First-principles data

Compound; Symmetry; Theory; Result
tetragonal Sr2IrAu3Sn4; P-4m2; r²SCAN; density of states at the Fermi level 0.49 per eV per atom
monoclinic Sr3Pd2Sn3; C2/m; r²SCAN; "spectral width of the hyperbolic regime 0.00 eV; average interband ε₂ between 800 and 2500 nm 33"
monoclinic C11H14N2O2; C2/c; r²SCAN+rVV10; V/N 9 Å^3/atom
cubic MgZrPtGa; F-43m; r²SCAN; bulk modulus K 126 GPa
hexagonal CsAgTe; P-6m2; r²SCAN+rVV10 shifted to the HSE06 gap; "theoretical optical absorption onset relative to Eg 0.13 eV; threshold energy for direct absorption of 10 per micrometer 2.24 eV; direct absorption coefficient at 589 nm 8.3 per μm; photovoltaic efficiency limit of a 0.5 μm film from direct optical transitions 28.3 %"
monoclinic ordered ScI0.5Br1.5; C2/m; r²SCAN+rVV10; "nearest-neighbour bond length d(Sc–Br) 2.70 angstrom; nearest-neighbour bond length d(Sc–I) 2.93 angstrom"
cubic BaCuGa; P2_13; r²SCAN; enthalpy of formation -0.3 eV per atom
monoclinic CsKZnCl4; P2_1/m; r²SCAN+rVV10; "mean atoms-in-molecules (AIM) charge on Cs 0.88 e; mean atoms-in-molecules (AIM) charge on K 0.87 e; mean atoms-in-molecules (AIM) charge on Zn 1.14 e; mean atoms-in-molecules (AIM) charge on Cl -0.72 e"